Simulation summary

* Si on Se's site in free-standing monolayer InSe: dielectric-dependent range-separated hybrid r2SCAN (remark: such values missed their lab check) (1+/0) charge transition level above the VBM 0.74 eV, donor ionization energy (1+/0) 2.44 eV, ε(+1/0) − E_vac -6.21 eV, acceptor ionization energy (0/1−) 2.13 eV, (0/1−) charge transition level below the CBM 1.05 eV, ε(0/-1) − E_vac -4.81 eV
* vacuum-separated ZrO2 (001) slab containing 8 cation planes and constructed from the non-centrosymmetric orthorhombic structure (space group Pca2_1), polar c axis, 2 H2O adsorbed on each surface per 27 Å² cell, surfaces labeled by the as-cut polarization: one-shot HSE06 on r2SCAN+rVV10 orbitals and geometries (remark: the same calculation in r2SCAN+rVV10 missed its lab check; the film left that phase as it relaxed, and what it became depends on the search; rough, as the bare film leaves this phase) mean H2O uptake energy per molecule, relative to the adsorbate-free film (negative if downhill) -1.259 eV
* an isolated pair of neutral Ni and In atoms, lowest electronic state found, spin-unrestricted: scalar-relativistic r2SCAN excess of α over β electrons at an interatomic distance of 0.7 Å 1, excess of α over β electrons at an interatomic distance of 0.8 Å 3, excess of α over β electrons at an interatomic distance of 0.9 Å 3, excess of α over β electrons at an interatomic distance of 1 Å 3, excess of α over β electrons at an interatomic distance of 1.1 Å 3, excess of α over β electrons at an interatomic distance of 1.2 Å 1
* zinc-blende ZnSe, As_Se, optimal growth conditions for doping, As at -0.22 eV and Se at -1.48 eV on a chemical-potential scale where the pure elements are 0: r2SCAN with HSE06 band edges + a polaron self-interaction correction (remark: not checked against measurements) E_form at the VBM (q = 0) 0.98 eV
* m-HfO2, N_O–H_i complex, O site surrounded by 3 Hf atoms averaging 2.08 Å away, m_tot(q = +2) = 0 μB, m_tot(q = +1) = 1 μB: HISS (remark: a lower electronic state was found; one charge is never the lowest (negative U); one vibration describes it poorly; such values missed their lab check) Huang-Rhys parameter for charge state +2, from the relaxed geometry of charge state +1 43, effective phonon energy at charge +2, +2/+1 configuration coordinate 84 meV, Huang-Rhys parameter for charge state +1, from the relaxed geometry of charge state +2 110, effective phonon energy at charge +1, +2/+1 configuration coordinate 34 meV
* the gas-phase ligand exchange WF6 + AlH3 → WHF5 + AlH2F: ωB97M-V//ωB97X-D3(BJ) (remark: not checked against measurements) enthalpy of reaction at 298 K -18.1 kJ/mol, Gibbs free energy of reaction at 100 °C and 1 bar -36.6 kJ/mol, Gibbs free energy of reaction at 200 °C and 1 bar -41.1 kJ/mol, Gibbs free energy of reaction at 300 °C and 1 bar -45.3 kJ/mol, Gibbs free energy of reaction at 400 °C and 1 bar -49.5 kJ/mol
* oxygen vacancy in amorphous mixed In–Zn oxide, metal ratio In:Zn = 1:3, mean of 3 O sites, each with 3 In + 1 Zn nearest neighbours: hybrid DFT (HSE06) (remark: a learned potential made the glass; not checked against measurements) minimum one-hop energy barrier for vacancy migration, charge +2 0.78 eV
* interstitial molecular O2 in amorphous In-Ga-Zn-O with In:Ga:Zn of 1:1:2, void-adjacent site where it sits as triplet O2 in charge state 0, neither O bonded to a metal: HSE06 (relaxed in HSE06) (remark: a learned potential made the glass; not checked against measurements, and a related check on crystals missed; one site in one model) U_eff 0.79 eV
* amorphous SiO2 with 4.1 F per nm², ligand transfer F* + Hacac → acac* + HF, which hands acac to a top Si atom (originally bonded to 3 O and 1 F), 1.45 nm² cell: r2SCAN+rVV10 (remark: one patch of a glass that a learned potential made) new O–Si bond length in the product 1.70 angstrom
* Hf(OtBu)4 adsorbed on TiN(111), with a full layer of NH in the places of the next N, non-dissociative adsorption, θ = 0.68 nm⁻²: vdW-DF2 (remark: not checked against measurements; an idealized termination) adsorption energy, negative when adsorption is favourable -0.95 eV
* one Re atom on suspended single-layer 1H-MoS2 with one O substituting for S on the upper side: rev-vdW-DF2 on r2SCAN+rVV10 geometries (remark: the same calculation in r2SCAN+rVV10 missed its lab check; a second code binds it more weakly) binding strength at the deepest site, measured from the isolated atom (positive if bound) 3.58 eV, relative energy of the permeation transition state (reference: isolated atom) -0.50 eV
* H adatom on clean amorphous Al2O3, coverage of 0.90 × 10¹⁴ cm⁻²: r2SCAN+rVV10 (remark: a self-trapped state could be lower; the gap nearly closes, so it's sensitive to the cell and method; one small patch, and a learned potential made the glass) Bader charge on the adsorbate (net, positive for electron loss) 0.62 e, vacuum-level change caused by the adsorbate -0.54 eV, modulus of the adsorbate's Hirshfeld-projected spin magnetic moment 0.01 μ_B
* the gas-phase dissociative ionization e⁻ + SbFBr → SbBr⁺ + F + 2 e⁻: r2SCAN-D4//ωB97X-D3(BJ) (remark: not checked against measurements) thermochemical onset at 0 K 12.65 eV
* cubic diamond (C), As_C–V_C complex, charge +1, spin 1, about D3d symmetry, nucleus: C with 4 C at 1.54 to 1.56 Å, 1.54 Å from the atom with the most spin, mean of 6 alike: hybrid DFT (HSE06) smallest-magnitude principal value of the ¹³C hyperfine tensor -2.78 MHz, A(¹³C) principal value (second largest in magnitude) -4.33 MHz, A(¹³C) principal value (largest in magnitude) -4.39 MHz, core-polarization contribution to the ¹³C isotropic hyperfine coupling constant 0.01 MHz
* Rh(C2H4)F5 on the Al/Rh-terminated (110) surface of RhAl: rev-vdW-DF2 (remark: some starts fell apart, so it may be short-lived) minimum adsorbate–surface F–Al distance 1.78 angstrom, longest Rh-C bond length in the adsorbate 2.14 angstrom, length of the C–C bond in the adsorbed state 1.39 angstrom, longest Rh-F bond length in the adsorbate 2.24 angstrom
* Cu_2/Ge(100)-p(2×2), clean, asymmetric dimers, before reaction with the surface: HSE06+D3(BJ)//r2SCAN+rVV10 (remark: the same calculation in r2SCAN+rVV10 missed its lab check; an atom lies within the surface) energy of the heaped or upright form less the flat-lying form 0.40 eV
* Ca2InN [Cmcm], r2SCAN structure, axes a < c < b: r2SCAN + spin-orbit coupling + Boltzmann transport with a constant mean free path (remark: the same calculation in r2SCAN missed its lab check; so anisotropic that a polycrystal's value can lie far from the mean; numerically unsure, as it hardly conducts in one direction) ordinary Hall coefficient R_0 at 295 K in a weak field parallel to a (negative for electron-like carriers) 12.5 ×10⁻¹⁰ m³/C, ordinary low-field Hall coefficient R_H for B ∥ b at 295 K (negative for electrons) 12.1 ×10⁻¹⁰ m³/C, normal Hall coefficient at 295 K in a weak magnetic field parallel to c (negative for n-type conduction) 10.7 ×10⁻¹⁰ m³/C, 295 K ordinary Hall coeff. (low field, avg. over directions, − for electrons, + for holes) 11.8 ×10⁻¹⁰ m³/C
* bare W(110), reaction HfCp2Cl2 → HfC10H8Cl* + H* + H* + Cl* (in which further bonds part too; HfCp2Cl2 = dichlorobis(cyclopentadienyl)hafnium), 1.13 nm² cell, gas at 10 Pa: transition-state theory on rev-vdW-DF2//r2SCAN+rVV10 (remark: this method missed its lab check on sticking probabilities; other bonds change too; the adsorbed molecule has a nearly broken bond; the saddle covers only part of the step; the saddle may be that of another motion; with estimated vibrations) Arrhenius activation energy at 250 °C, relative to the adsorbed state 0.06 eV, log10(k/s⁻¹) from the adsorbed state at 250 °C 12.5
* O2* → 2 O* on the Si-terminated (112) surface of tetragonal MoSi2 with 12.1 preadsorbed O atoms per nm², surface cell area 1.24 nm²: harmonic transition-state theory on RPBE//rev-vdW-DF2 (remark: the surface itself rearranges; the layer rearranges into a higher form than its reference, and a lower one may exist; the layer has a lower arrangement that the search missed; may include a further rebuilding of the surface; the path may rise further; only an estimate, as no saddle converged) log10 of the site-normalized backward rate constant in s⁻¹ at unit coverages, 300 °C -21.7
* amorphous indium gallium zinc oxide with an atomic ratio of In:Ga:Zn = 4:2:3, Zn atom (neighbours O at 1.92, 1.96, 1.99 and 2.02 Å; nearest metal Ga at 3.07 Å; 2.33 Å from the defect) at an O vacancy (charge +1; the missing O was bonded to 1 In, 1 Ga and 1 Zn; nearest metals Ga at 1.9 Å, Zn at 2.3 Å, In at 2.6 Å, Zn at 3.0 Å and In at 3.5 Å): DFT (r2SCAN) (remark: a learned potential made the glass; it may ionize in a larger cell; this form is never the stable one in HSE06) local s spin magnetization inside the PAW sphere -0.001 electrons, p component of the local spin magnetization in the PAW sphere 0.003 electrons, n_d↑ − n_d↓ in the atom's PAW sphere 0.010 electrons
* neutral Br atom interacting with a neutral Te atom in vacuum, lowest electronic state found, relative to the separated-atom limit: scalar-relativistic MP2 (remark: not checked against measurements) interatomic potential at 2 Å 0.355 eV, interatomic potential at 2.2 Å -1.775 eV, interatomic potential at 2.4 Å -2.360 eV
* zinc-blende InP, O_P, charge 0, spin 1/2, about Td symmetry, nucleus: P with 4 In at 2.56 Å, 10.22 Å from the atom with the most spin, mean of 4 alike: r2SCAN on HSE06 geometries (remark: the isotropic part lacks core polarization) A_iso(³¹P) 4.40 MHz, axial hyperfine parameter b of phosphorus-31 (with A∥ = a + 2b) 0.08 MHz
* OH-containing amorphous SiO2 (OH/Si molar ratio 1/6, cell composition Si36O75H6), one He atom: r2SCAN+rVV10 (remark: not checked against measurements; the glass is a bond-switching model) ΔE_sol (free gas → lowest-energy site, negative if exothermic, median over 5 cells) -0.04 eV, solution energy E_sol including ZPE at the lowest-energy site (vs. the free gas, negative = bound, median of 5 cells) -0.03 eV
* breaking of the Si-O bond in a cluster model of SiO2, Si(OH)3-OSi(OH)3, on reaction with HCl in the aqueous phase, 3 more waters included explicitly, 1 mol dm⁻³ etchant with its components already associated, proceeds associatively: ωB97M-V/SMD//B3LYP-D4 (remark: this method missed its lab check) relative electronic energy of the pre-reactive complex (separated reactants set to zero) -68.5 kJ/mol, electronic energy of the first transition state (Si–Cl bond formation with 2 hydrogen transfers) with respect to the isolated reactants 0.2 kJ/mol, relative electronic energy of the adduct intermediate (separated reactants set to zero) -1.8 kJ/mol, electronic energy of the silicon–oxygen bond cleavage transition state (TS2) referenced to the infinitely separated reactants 14.3 kJ/mol, E_el(product complex) − E_el(separated reactants) -16.2 kJ/mol
* YNi4As2 [#136], DFT-r2SCAN optimised crystal structure: HSE06 + Boltzmann transport with a constant mean free path (remark: not checked against measurements) three-axis average of the transverse orbital MR at a field-mean free path product of 100 T nm 3.5 %, three-axis average of the transverse orbital MR at a field-mean free path product of 1000 T nm 56 %, orbital Δρ/ρ (B ∥ I, three-axis average, Bℓ = 100 T nm) 1.7 %, orbital Δρ/ρ (B ∥ I, three-axis average, Bℓ = 1000 T nm) 23 %
* Ti(0001) with 5.1 Cl/nm² on the terrace, etch step *TiCl2 + *Cl → TiCl3(g) (the Ti is an adatom, and takes Cl from the terrace), 1.19 nm² surface cell: transition-state theory on rev-vdW-DF2//r2SCAN+rVV10 (remark: not checked against measurements; a higher saddle may lie on the way; its electronic state is in doubt; r2SCAN+rVV10's magnetism here may be an artefact; the products lie above the transition state) log10(k/s⁻¹) for barrier crossing at 25 °C 8.1, log10(k/s⁻¹) for barrier crossing at 250 °C 10.1, log10(k/s⁻¹) for barrier crossing at 600 °C 11.1
* melt-quenched amorphous InGaZnO4 (quench rate 3 K/ps), O atom (bonded to 3 In and 1 Ga; 2.77 Å from the defect) at interstitial H (charge +1; as a hydroxyl; nearest metals Ga at 2.3 Å, Ga at 2.6 Å, In at 2.8 Å, In at 3.1 Å and In at 3.1 Å): LAK on r2SCAN geometries (remark: such values missed their lab check; a learned potential made the glass) ¹⁷O NMR quadrupolar coupling parameter C_Q -2.09 MHz
* gas-phase reaction V(tBu)Cl3 → VCl3 + tBu: ωB97M(2)//PBE0-D3(BJ) reaction enthalpy for bond cleavage at 298 K 185.7 kJ/mol
* Mo-substitutional Sb in freestanding ML 2H-MoSe2: r2SCAN+rVV10 + spin-orbit coupling (remark: such values missed their lab check) (1+/0) charge transition level above the VBM -0.05 eV, donor ionization energy (1+/0) 1.51 eV, ε(+1/0) − E_vac -5.53 eV, acceptor ionization energy (0/1−) 0.74 eV, (0/1−) charge transition level below the CBM 0.73 eV, ε(0/-1) − E_vac -4.74 eV
* cadmoselite (CdSe), Zr_Cd: hybrid DFT (HSE06) (remark: spin-orbit coupling matters here, and is left out; less sure for a partly filled d or f shell) (2+/1+) charge transition level above the VBM 1.45 eV, (2+/1+) charge transition level below the CBM 0.13 eV
* 2×1-reconstructed (100) face of silicon with each row consisting of identically oriented OH–Si–Si–H dimers, band of the N-C stretch of CH3 bonded to N (mixed with the N-C stretch of CH2 bonded to C and N; skeletal bend at Hf bonded to three N and O; the higher in wavenumber of 2 such; 2 modes per cell) at the reacting site after the step O-H* + Hf(NEtMe)4 → O-Hf(NEtMe)3* + HNEtMe, cell area 1.2 nm²: rev-vdW-DF2 (remark: not checked against measurements; the product may have lower forms) infrared band strength per cell for out-of-plane polarisation 35 km/mol
* intermediate of the gas-phase reaction Al(CH3CH(CH3)O)(CH3)2 + cyclo[OSiH2OSiH2OSiH2] → Al(OSiH2OSiH2OSiH2OCH(CH3)2)(CH3)2, singlet, with both the old and the new bonds; second reactant: a molecular model of a siloxane ring of three Si; surface modeled: silica: ωB97M-V//ωB97X-D3(BJ) (remark: not checked against measurements) H − H(separated reactants) at 298 K -96.2 kJ/mol